HSE06 run on GaN, Ga antisite on the N site (GaN), charge +1, spin 3/2, about C3v symmetry, nucleus: Ga with 3 N at 1.92 Å and 1 Ga at 2.33 Å, 2.33 Å from the atom with the most spin, mean of 3 alike (remark: the isotropic part lacks core polarization) finished: gallium-69 hyperfine parameter along the principal axis of weakest coupling = 90.6 MHz, intermediate-magnitude principal value of the ⁶⁹Ga hyperfine tensor = 90.6 MHz, ⁶⁹Ga A-tensor eigenvalue of largest magnitude = 166 MHz
HSE06 run on beta-Ga2O3 in C2/m, N on O's site, charge +2, spin 1/2, on the O site with 3 Ga at a mean 1.91 Å, about C1 symmetry, nucleus: Ga with 5 O at 1.90 to 2.00 Å, 2.98 Å from the atom with the most spin (remark: the isotropic part lacks core polarization) finished: gallium-69 hyperfine parameter along the principal axis of weakest coupling = -8.45 MHz, intermediate-magnitude principal value of the ⁶⁹Ga hyperfine tensor = -12.7 MHz, ⁶⁹Ga A-tensor eigenvalue of largest magnitude = -12.8 MHz